Simulation summary

formula; space group; system; functional; result
Hf3Se8Te2V2; #156; +0.75% uniaxial strain along [1-100]; LDA; "electronic density of states near the Fermi level (within about 0.4 eV) 0.495 states/eV per atom; spin polarization ratio near the Fermi energy 55.32 %; max. atomic spin moment ms 1.413 μ_B"
NiPd; #166; -1% uniaxial strain along [11-20]; PBE; cell volume per atom 13.3 Å³ per atom